RPBE run on NbP (niobium phosphide) (space group F-43m) (remark: doubtful: it includes the strain energy of another functional's geometry) finished: energy relative to the I41md structure = 904.5 meV/atom